sulfur (P3₂21) was studied in LDA, where its hole effective mass mh* harmonically averaged over directions equals 0.549 m₀.

Hf4SeS7 (P3m1) was studied in LDA, where its hole effective mass mh* harmonically averaged over directions equals 0.614 m₀.

Sn2BiNbO6 (R3) was studied in LDA, where its hole effective mass mh* harmonically averaged over directions equals 0.599 m₀.

A 2D slab of Ge₂SSe (P2₁/m) (4L) was studied in LDA (remark: doubtful), where its hole effective mass mh* harmonically averaged over directions equals 0.476 m₀.

Within LDA, a 2D slab of 2H-cadmium iodide (2L) is found to have a hole effective mass mh* harmonically averaged over directions of 0.565 m₀.

Li₂NbO₆Ta (C2) was studied in revPBE, where its hole effective mass mh* harmonically averaged over directions equals 1.706 m₀.

Ga2TeSe (P63mc) was studied in rev-vdW-DF2, where its hole effective mass mh* harmonically averaged over directions equals 0.191 m₀.

Within PBE, a 2D slab of BiSSbTe₂ (remark: doubtful) is found to have a hole effective mass mh* harmonically averaged over directions of 0.465 m₀.